With r²SCAN, we obtain for a neutral nitrogen vacancy in Ni13Pd4Zn2In5N4 (No. 123) a change in net spin moment caused by a single vacancy of 0.00 μ_B. Calculations on Ra7Ti8O24 (Pm-3m) with r2SCAN+rVV10 yield an atomic volume of 13.3 A^3/atom. Calculations on IrPt3Ge4 (No. 11) with r²SCAN yield a mass density of 13.74 g/cm3, a formation energy ΔEcp relative to the most competing phases of 0 meV per atom, a crystal binding energy relative to isolated atoms of 5.42 eV/atom and a density of states at the Fermi energy of 0.25 per eV per atom. With DD-r2SCANH with spin-orbit coupling, we obtain for Li3CuGa2Al2Ge8N16 (No. 1) a computed bandgap energy of 3.19 eV.